TiIrIn (C2/m, #12)
functional: r2SCAN
bare plasma frequency ω_pl: 4.33 eV
rms Fermi velocity ⟨v_F²⟩^(1/2): 4.81 ×10⁵ m/s
bulk resistivity × electron mean free path: 14.0 ×10⁻¹⁶ Ω m²
ω_p,min: 3.85 eV
ω_p,max: 5.00 eV
resistivity scaling figure of merit ρλ for the best axis: 10.9 ×10⁻¹⁶ Ω m²

Zr4Rh3Ir (I4/mmm, #139)
functional: r2SCAN
bare plasma frequency ω_pl: 5.75 eV
rms Fermi velocity ⟨v_F²⟩^(1/2): 5.25 ×10⁵ m/s
bulk resistivity × electron mean free path: 8.12 ×10⁻¹⁶ Ω m²
ω_p,min: 5.72 eV
ω_p,max: 5.80 eV
resistivity scaling figure of merit ρλ for the best axis: 8.04 ×10⁻¹⁶ Ω m²

MgPd8Te2 (P-1, #2)
functional: r2SCAN
bare plasma frequency ω_pl: 3.41 eV
rms Fermi velocity ⟨v_F²⟩^(1/2): 4.38 ×10⁵ m/s
bulk resistivity × electron mean free path: 20.3 ×10⁻¹⁶ Ω m²
ω_p,min: 2.85 eV
ω_p,max: 4.06 eV
resistivity scaling figure of merit ρλ for the best axis: 15.2 ×10⁻¹⁶ Ω m²

ordered LaCu2Ga0.5Al0.5 (P-3m1, #164)
functional: r2SCAN
bare plasma frequency ω_pl: 4.22 eV
rms Fermi velocity ⟨v_F²⟩^(1/2): 4.38 ×10⁵ m/s
bulk resistivity × electron mean free path: 14.5 ×10⁻¹⁶ Ω m²
ω_p,min: 3.15 eV
ω_p,max: 4.66 eV
resistivity scaling figure of merit ρλ for the best axis: 13.6 ×10⁻¹⁶ Ω m²

VNi14Ge (P4/mmm, #123)
functional: r2SCAN
bare plasma frequency ω_pl: 2.85 eV
rms Fermi velocity ⟨v_F²⟩^(1/2): 1.63 ×10⁵ m/s
bulk resistivity × electron mean free path: 13.3 ×10⁻¹⁶ Ω m²
ω_p,min: 2.55 eV
ω_p,max: 2.99 eV
resistivity scaling figure of merit ρλ for the best axis: 12.6 ×10⁻¹⁶ Ω m²

Sc2Ti3Ga4 (P2_1/c, #14)
functional: r2SCAN
bare plasma frequency ω_pl: 1.74 eV
rms Fermi velocity ⟨v_F²⟩^(1/2): 1.73 ×10⁵ m/s
bulk resistivity × electron mean free path: 30.1 ×10⁻¹⁶ Ω m²
ω_p,min: 1.51 eV
ω_p,max: 1.98 eV
resistivity scaling figure of merit ρλ for the best axis: 24.1 ×10⁻¹⁶ Ω m²

ordered Hf0.5Ti1.5Zn (P4/mmm, #123)
functional: r2SCAN
bare plasma frequency ω_pl: 3.16 eV
rms Fermi velocity ⟨v_F²⟩^(1/2): 2.76 ×10⁵ m/s
bulk resistivity × electron mean free path: 15.7 ×10⁻¹⁶ Ω m²
ω_p,min: 1.66 eV
ω_p,max: 3.69 eV
resistivity scaling figure of merit ρλ for the best axis: 12.0 ×10⁻¹⁶ Ω m²

RhPt3Al4 (R3)
functional: r2SCAN
bare plasma frequency ω_pl: 4.25 eV
rms Fermi velocity ⟨v_F²⟩^(1/2): 4.58 ×10⁵ m/s
bulk resistivity × electron mean free path: 13.4 ×10⁻¹⁶ Ω m²
ω_p,min: 4.12 eV
ω_p,max: 4.50 eV
resistivity scaling figure of merit ρλ for the best axis: 12.2 ×10⁻¹⁶ Ω m²